crystal & symmetry & case & functional & remark & result & observed \\
\hline
(11-20) PdPt$_2$NiGe$_2$ surface & P3m1, No. 156 & slab thickness = 4.0 Å & DFT (PBEsol) & - & density of states within about 0.2 eV of the Fermi level 0.678 states/eV per atom & - \\
In$_3$Ga$_2$Sn$_2$ & C2/m, No. 12 & - & MS0 & - & theoretical band gap 0.00 eV & - \\
La$_2$YBiTe$_2$ & C2, No. 5 & - & r²SCAN+SOC & - & density of states within about 0.4 eV of the Fermi level 0.569 states/eV per atom & - \\
TiTe$_5$ & Cmcm, No. 63 & - & DFT-LDA & doubtful & density of states within about 0.4 eV of the Fermi level 0.262 states/eV per atom & - \\
In3Ga2PAs4 & Cm & - & DFT (PBEsol) & - & lowest optical phonon at the zone centre (negative if imaginary) 47.70 cm⁻¹ & - \\
W$_4$Se$_2$STe$_5$ & Cm, No. 8 & - & PET-OMat-S (machine-learned potential) & doubtful: it includes the strain energy of another functional's geometry & formation energy -0.26 eV/atom & - \\
SnSeTe & C2/m & (100) surface, 11.6 Å film & hybrid DFT (HSE06) & doubtful: it includes the strain energy of another functional's geometry & surface energy -0.08 J/m2 & - \\
BaAgAuSnSe4 & C2 & - & DFT (PBEsol) & doubtful & theoretical widest gap near the Fermi level 0.435 eV & - \\
(100) Ag$_2$H$_2$F$_5$ surface & Immm, No. 71 & slab thickness = 3.5 Å & DFT-LDA & - & work function 8.23 eV & - \\
CdSn$_5$Se$_6$ & C2/m, No. 12 & - & MS-PBEl & - & theoretical gap between filled and empty levels 0.154 eV & - \\
WRuNi$_2$ & I-4m2, No. 119 & - & DFT (r2SCAN) & - & lattice constant a 3.698 Å; lattice constant c 7.345 Å; density 13.30 g/cm³; mean distance to the nearest neighbour 2.606 Å; shortest distance between two atoms 2.606 Å & - \\
K$_4$SnO$_4$ & P-1, No. 2 & Sr$_{K}$ center (site 4 of 4), site fraction 1/16 & MACE-MPA-0 (machine-learned potential) & - & substitution energy -2.05 eV & - \\
(100) Zn$_2$SnSiAs$_4$ surface & I-42m, No. 121 & slab thickness = 8.5 Å & HISS & - & electron affinity 4.79 eV & - \\
Ti$_3$GaC & Pm-3m, No. 221 & neutral V$_{C}$ center, periodic cell with 40 atoms & DFT (r2SCAN) & - & mean outward shift of the defect site's first shell of neighbours -0.054 Å; largest shift of a host atom 0.054 Å & - \\
SrI$_2$ & R-3m, No. 166 & free-standing 2D crystal, 1-layer & r²SCAN+D3(BJ) & - & hole mass (harmonic mean over directions) 0.755 m_e & - \\
Ag4Al5 & I4/mmm & (100) surface, 8.6 Å film & PET-OMat-S (machine-learned potential) & - & surface energy 0.78 J/m2 & - \\
(110) B2 KF surface & - & slab thickness = 13.5 Å & LAK & - & ionization energy 5.86 eV & KF (Fm-3m): ionisation energy 10.44 eV (photoelectric threshold) \\
MgAg$_2$Cu & - & (100) surface slab, ~10 Å thick ({110} of the parent tetragonal lattice) & vdW-DF & doubtful & work function 3.71 eV & - \\
RbNbI$_4$Cl$_2$ & P-1, No. 2 & - & PET-OMAD-S (machine-learned potential) & - & highest zone-centre vibration of the computed cell 322.3 cm⁻¹ & - \\
TaNb$_3$Cr$_8$ & P-4m2, No. 115 & - & LAK & - & density of states within about 0.4 eV of the Fermi level 0.933 states/eV per atom & - \\
K$_2$Pb$_2$AsSb & P3m1, No. 156 & Ge$_{Sb}$ center, site fraction 1/4 & hybrid DFT (HSE06) & doubtful: it includes the strain energy of another functional's geometry & substitution energy 1.26 eV & - \\
Ca$_2$Pb$_2$Te$_3$S & I4/mmm, No. 139 & - & DFT-LDA & doubtful: it includes the strain energy of another functional's geometry & energy of mixing from CaPbTe2 and CaPbS2 in the P4/mmm structure 44.84 meV/atom & - \\
CaLa$_2$SnO & P4/mmm, No. 123 & neutral V$_{O}$ center, periodic cell with 30 atoms & DFT (PBEsol) & - & density of states within about 0.4 eV of the Fermi level 0.784 states/eV per atom & - \\
ilmenite-type ZnSnO$_3$ & - & Ta$_{Sn}$ center, 12.5% Ta substitution & DFT (r2SCAN) & - & lattice constant a 5.317 Å; lattice constant c 14.10 Å; mean distance from the doped site to its 6 nearest neighbours 2.009 Å; change in volume per atom 0.930 % & - \\
Nb$_2$FeB$_2$ & P4/mbm, No. 127 & - & OFR2 & - & formation energy -0.66 eV/atom & - \\
(010) BaSnO$_3$ surface & C2/c, No. 15 & slab thickness = 10.4 Å & mBEEF & - & ionization energy 4.50 eV & BaSnO3 (Pm-3m): ionisation energy 7.01 eV \\
(10-10) Ni$_5$Al surface & P-62m, No. 189 & slab thickness = 7.4 Å & HISS & - & theoretical band gap 0.00 eV & - \\
(110) RuPt$_4$Pd surface & P4/mmm, No. 123 & slab thickness = 5.8 Å & PET-OMat-S (machine-learned potential) & - & surface energy 2.07 J/m2 & - \\
(001) CoSeS surface & P2$_1$3, No. 198 & slab thickness = 8.3 Å & MACE-MPA-0 (machine-learned potential) & - & surface energy 0.45 J/m2 & - \\
Sr$_4$Mg$_3$ & I4/mmm, No. 139 & - & DFT (r2SCAN) & - & lattice constant a 4.071 Å; lattice constant c 33.92 Å; density 2.501 g/cm³; mean distance to the nearest neighbour 3.518 Å; shortest distance between two atoms 3.238 Å & - \\
Cs$_2$NaLi$_2$Br$_5$ & C2/m, No. 12 & - & DFT (PBEsol) & - & volume 31.4 Å³/atom & - \\
(010) SnGeSeTe surface & R3m, No. 160 & slab thickness = 4.2 Å & DFT (PBEsol) & - & mean distance to the nearest neighbour 2.656 Å; distance between the film's outermost nuclei 2.108 Å; shortest distance between two atoms 2.549 Å & - \\